First-principles data

NaMgCl$_{3}$ in R$\bar{3}$
functional: GGA-PBEsol
static dielectric constant: 6

YCoC2 in Amm2
functional: GGA-PBEsol
resistivity at 300 K: 47 μΩ cm

Rb2SnAs2 in Ibam
functional: r2SCAN+rVV10
calculated band gap: 1.2 eV

BaB$_{2}$C$_{6}$ in Cm
functional: r²SCAN
density: 3.17 g/cm³
cohesive energy: 6.93 eV/atom
states at Fermi level: 0.026 per eV per atom

α-AgGaO2 in R-3m
functional: DD-RSH-CAM with spin-orbit coupling
calculated excess of the least direct gap over the band gap by DD-RSH-CAM: 1.47 eV

strontium metaniobate in P$\bar{3}$
functional: r²SCAN
highest vibration at Γ, without the longitudinal shift: 778 cm⁻¹
strongest Raman line between 120 and 400 cm⁻¹: 127 cm⁻¹
scattering efficiency of the strongest Raman line between 120 and 400 cm⁻¹: 238.9 10⁻⁹ per cm and steradian
scattering efficiency of all the Raman lines between 120 and 400 cm⁻¹, longitudinal ones aside: 547.1 10⁻⁹ per cm and steradian
share of the strongest Raman line between 120 and 400 cm⁻¹ in the spectrum's area: 17 %

indium monoselenide in C2/m
functional: HSE
calculated band gap: 1.8 eV
experiment: InSe (phase not stated): band gap 1.32 eV (0 K)

orthorhombic silicon diphosphide in Pnma, temperature: 300, bands: hse06, carriers: holes, doping: 19
functional: r2SCAN's bands fitted to HSE06's (with spin-orbit coupling)
band gap of the bands used, in HSE06 with spin-orbit coupling: 2.10 eV